First-principles data

PET-MAD-S 1.6 (machine-learned potential) predicts that Rb2BaZn2S4 in #2 has a volume per atom of 29.4 Å³/atom.
r2SCAN predicts that Nb3MoRu2 in P4/mmm (-1.5% uniaxial strain along [001]) has a volume per atom of 16.0 Å³/atom.
HSE06 gives YScTi2V2Ir4 in #21 (-4.5% biaxial (001) strain at constant perpendicular cell length) an electronic DOS in a window of about ±0.2 eV centered on the Fermi energy of 0.425 states/eV per atom, a total energy per atom referenced to zero strain of 103.3 meV per atom and an average in-plane stress (tensile positive) of -22.79 GPa.
r2SCAN+rVV10 gives Cu2Se3 in #63 (biaxially strained by +0.8% in the (010) plane) a volume per atom of 21.4 Å³/atom.
rMS-RPBEl gives IrCu3Al4 in #123 a calculated energy gap of 0.00 eV.
HSE06 gives K4Ta3NbO12 in Im-3m (+2% biaxial strain in the (111) plane) an a-axis lattice constant of 8.040 angstrom, a density of 6.294 g cm⁻³, a mean nearest-neighbor separation of 2.169 angstrom, a d_min(O–first shell) of 2.008 angstrom, a longest O bond length in the first coordination shell of 2.012 angstrom and a strain perpendicular to the (111) plane of -1.482 %.
HSE06 predicts that Ti2MoCo6Ni3 in R3m has an E_f of 0.16 eV atom⁻¹.
DD-r2SCANH gives Rb2SrF2I2 in #139 (same cell size and shape as Rb2CaF2I2) a calculated energy gap of 6.65 eV.
vdW-DF-cx gives Pt3Ag5 in #166 (remark: doubtful) an electronic DOS in a window of about ±0.2 eV centered on the Fermi energy of 0.381 states/eV per atom.
PBEsol gives Fe2TeSeS2 in #6 (pressure: 8 GPa) an electronic DOS in a window of about ±0.2 eV centered on the Fermi energy of 0.148 states/eV per atom.
HISS gives RuCu3Al3 in #160 a calculated energy gap of 0.00 eV.
r2SCAN+SOC gives MnIrCoAl in #129 (+2.4% uniaxial strain parallel to [001]) a calculated energy gap of 0.00 eV.
PET-OMat-S+D3(BJ) (machine-learned potential) predicts that CuSiO3 in Pmma (-2.4% biaxial strain in the (001) plane, other dimensions held) (remark: not the ground state) has a total energy per atom referenced to zero strain of 8.661 meV per atom and an average in-plane stress (tensile positive) of -5.214 GPa.
PBEsol predicts that Nb3WPt8 in #71 has a volume per atom of 15.8 Å³/atom.
HSE06 gives Na2HgGeS4 in #121 a volume per atom of 25.3 Å³/atom.
rev-vdW-DF2 gives Hf2SnS4Se2 in #156 (biaxially strained by +0.75% in the (0001) plane) a median photon energy hν for optical transitions of 4.002 eV, a total energy per atom referenced to zero strain of 1.125 meV per atom and an average in-plane stress (tensile positive) of 1.101 GPa.